Calculated properties

Y2RhAl3 [R-3m]; DFT (r2SCAN); plasma frequency: 3.91 eV; rms Fermi velocity: 4.62 ×10⁵ m/s; resistivity times mean free path: 16.0 ×10⁻¹⁶ Ω m²; lowest plasma frequency: 3.89 eV; highest plasma frequency: 3.97 eV; resistivity times mean free path along best axis: 14.1 ×10⁻¹⁶ Ω m²
Y4PtIn12 [Im-3m, no. 229]; DFT (r2SCAN); plasma frequency: 3.03 eV; rms Fermi velocity: 6.02 ×10⁵ m/s; resistivity times mean free path: 35.0 ×10⁻¹⁶ Ω m²
Sr2Mg3Ag [R-3m, no. 166]; DFT (r2SCAN); plasma frequency: 4.27 eV; rms Fermi velocity: 5.58 ×10⁵ m/s; resistivity times mean free path: 16.8 ×10⁻¹⁶ Ω m²; lowest plasma frequency: 4.16 eV; highest plasma frequency: 4.33 eV; resistivity times mean free path along best axis: 16.3 ×10⁻¹⁶ Ω m²
Ba2LaZn6 [P6/mmm, no. 191]; DFT (r2SCAN); plasma frequency: 3.43 eV; rms Fermi velocity: 3.24 ×10⁵ m/s; resistivity times mean free path: 15.4 ×10⁻¹⁶ Ω m²; lowest plasma frequency: 3.33 eV; highest plasma frequency: 3.63 eV; resistivity times mean free path along best axis: 13.3 ×10⁻¹⁶ Ω m²